Calculations on a magnesium atom occupying a germanium lattice site (Mg(Ge)) in quartz-type germanium dioxide (charge +1, spin 3/2, about C2 symmetry, nucleus: Mg with 4 O at 1.90 to 1.97 Å, part of the defect, 1.97 Å from the atom with the most spin) with HSE06 hybrid DFT (remark: a lower, rearranged state exists; the ground state is unsure) yield a C_Q(²⁵Mg) of 7.52 MHz, an electric field gradient asymmetry parameter of 0.02, a local spin population from Voronoi analysis of -0.013 electrons, an integrated s spin density inside the atomic PAW sphere of -0.006 electrons and a PAW-sphere p spin population of the atom of -0.007 electrons. With DD-PBE0 on HSE06 geometries, we obtain for an osmium atom occupying a magnesium lattice site (Os(Mg)) in magnesium oxide (Fm3̄m, cubic) (charge +3, spin 3/2, about Oh symmetry, nucleus: Mg with 6 O at 2.03 to 2.18 Å, 3.06 Å from the atom with the most spin, mean of 12 alike) a C_Q(²⁵Mg) of -3.25 MHz and a local spin population from Voronoi analysis of 0.002 electrons. Calculations on Mg on Si's site next to interstitial O in β-Si3N4 (P63/m) (charge -1, spin 1/2, about Cs symmetry, nucleus: Mg with 4 N at 1.91 to 2.22 Å and 1 O at 2.25 Å, part of the defect, 2.25 Å from the atom with the most spin) with r²SCAN on HSE06 geometries yield a C_Q(²⁵Mg) of 27.0 MHz and a local spin population from Voronoi analysis of 0.007 electrons. Calculations on Mg on Ga's site next to Mn on Ga's site in wurtzite GaN (P63mc) (charge 0, spin 3/2, about Cs symmetry, nucleus: Mg with 4 N at 2.02 to 2.12 Å, part of the defect, 3.18 Å from the atom with the most spin) with r²SCAN on HSE06 geometries yield a C_Q(²⁵Mg) of 6.91 MHz and a local spin population from Voronoi analysis of 0.004 electrons. With PBEsol on HSE06 geometries, we obtain for Ga on Al's site next to Mg on Al's site in alpha-Al2O3 (R-3c) (charge +1, spin 1, about C1 symmetry, nucleus: Mg with 6 O at 1.94 to 2.34 Å, part of the defect, 2.34 Å from the atom with the most spin) a C_Q(²⁵Mg) of 9.46 MHz and a local spin population from Voronoi analysis of 0.005 electrons.